YNi₃Cu₂ intermetallic (P6/mmm, #191), +0.75% biaxial strain in the (0001) plane; HSE; average volume per atom 14.0 Å³/atom
HfPbSi₂CGe₃ (Cm, #8); MACE-MPA-0 (machine-learned potential); average volume per atom 20.6 Å³/atom